According to hybrid DFT (HSE06), SnSi2 (C2/m, no. 12) has a calculated minimum direct band gap of 1.151 eV. At the rSCAN level, CdZn5Se2Te4 (P3m1) shows a calculated minimum direct band gap of 1.112 eV. At the DFT-PBEsol level, LiBeAs (P4/nmm, no. 129) ((100) plane strained biaxially by -3%) shows a calculated minimum direct band gap of 0.965 eV. At the hybrid DFT (HSE06) level, Sn2PbSiO8 (Cmmm, no. 65) (cell parameters taken from Sn2GeSiO8) shows a calculated minimum direct band gap of 3.235 eV.